DFT results

According to PBEsol ΔSCF on r²SCAN+rVV10 geometries, a C atom (in C4H10N; bonded to 2 H, N and C; one of 2 alike) of reacted SiH2(NEt2)2 (split into C4H12NSi (on O) and C4H10N (on Si)) on amorphous SiO₂ after drying, with 1.4 free OH/nm² and exposed, strained Si centers (coverage 0.69 × 10¹⁴ cm⁻²) (remark: not checked against measurements; one small patch, and a learned potential made the glass; the surface is metastable, as it has a lower form; other products may be lower) has a core-level C 1s binding-energy shift (relative to C bonded to 2 H, N and C in gaseous SiH2(NEt2)2) of 0.00 eV.